Simulation summary

Crystal	Case	Theory	Remark	BE(O 1s) relative to E_vac of the surface prior to adsorption (single-line experimental calibration) [eV]	O 1s core-level shift with respect to the substrate line [eV]	Initial-state contribution to the O 1s core-level shift relative to the substrate peak [eV]	Final-state contribution to the O 1s core-level shift relative to the substrate peak [eV]
amorphous SiO2 with 4.1 OH per nm²	surface O atom (bonded to H and Si, and to Ti of the adsorbate; 0.4 Å below the adsorbate-free surface's top heavy atom) beside intact adsorbed TiF4, coverage 0.69 per nm²	r²SCAN ΔSCF on r²SCAN+rVV10 geometries	its lab check passed, but had no case like this; one small patch, and a learned potential made the glass; the surface is metastable, as it has a lower form	539.53	1.33	0.90	0.43